Calculated properties

r2SCAN+rVV10 gives Pt(100) (Fm-3m) on an InP(100) (F-43m) substrate, fit 3 a d_min (film–substrate) of 2.25 Å and an interfacial dipole of 1.03 eV.
r2SCAN+rVV10 gives CaSnO3(010) (Pnma) on a ZnSe(100) (F-43m) substrate, fit 2 a W_sep of 1.30 J/m², a d_min (film–substrate) of 2.04 Å and an interfacial dipole of -0.195 eV.
r2SCAN+rVV10 predicts that F-43m AlP(111)B on R-3m CdCl2(0001), fit 2 has a W_sep of 0.321 J/m², a d_min (film–substrate) of 2.41 Å and an interfacial dipole of 0.877 eV.
r2SCAN+rVV10 predicts that CuMnAs(100) (P4/nmm) on a Cu(111) (Fm-3m) substrate, fit 2 has a W_sep of 2.57 J/m², a d_min (film–substrate) of 2.38 Å and a contact potential difference of -0.801 eV.
r2SCAN+rVV10 gives HfN(100) (Fm-3m) on a CaSO4(010) (Cmcm) substrate a d_min (film–substrate) of 2.27 Å and an interfacial dipole of 0.703 eV.
r2SCAN+rVV10 gives P21/m Ta2Se3(10-1) on Pca21 HfO2(100), fit 2 (remark: this method failed a lab check: work of separation) a W_sep of 0.367 J/m².
r2SCAN+rVV10 predicts that monolayer MoTeSe stacked on monolayer PtSeS has an interface binding energy of 16.2 meV/Å², a d_int of 3.35 Å and an interfacial dipole of -0.0944 eV.
r2SCAN+rVV10 with HSE06 band edges gives Cm AlGa3N4(010) [wurtzite (11-20)] on C2/c Ta2O5(110) an Ev(film) - Ev(substrate) of 1.54 eV and an Ec(film) - Ec(substrate) of 0.586 eV.